- Si-I, interstitial Ti atom, charge +2, spin 1, about C3v symmetry, nucleus: Si with 4 Si at 2.34 to 2.47 Å and 1 Ti at 2.48 Å, 2.48 Å from the atom with the most spin, mean of 3 alike: PBEsol on HSE06 geometries atomic spin population (Voronoi partitioning) 0.041 electrons
- beta-Si3N4 [P63/m], P on Si's site next to interstitial H, charge +1, spin 1/2, about C1 symmetry, nucleus: Si with 4 N at 1.72 to 1.78 Å, 2.7 Å from the atom with the most spin, mean of 2 alike: PBEsol on HSE06 geometries (remark: this charge is never the stable one) atomic spin population (Voronoi partitioning) 0.000 electrons
- monoclinic HfO2 [P21/c], Si on Hf's site, charge +1, spin 1/2, about C1 symmetry, nucleus: Si with 5 O at 1.71 to 1.88 Å, part of the defect, 2.76 Å from the atom with the most spin: r2SCAN on HSE06 geometries atomic spin population (Voronoi partitioning) -0.007 electrons
- 4H-SiC, substitutional B on the C site, 4H polytype, charge 0, spin 1/2, on the quasi-cubic site of C, about C1 symmetry, nucleus: Si with 3 C at 1.87 to 1.91 Å and 1 B at 1.97 Å, 1.97 Å from the atom with the most spin: r2SCAN on HSE06 geometries atomic spin population (Voronoi partitioning) 0.059 electrons
- alpha-quartz SiO₂, interstitial Pt atom, charge +1, spin 1/2, about C2 symmetry, nucleus: Si with 4 O at 1.60 to 1.64 Å, 3.28 Å from the atom with the most spin, mean of 2 alike: DD-PBE0 on HSE06 geometries atomic spin population (Voronoi partitioning) -0.001 electrons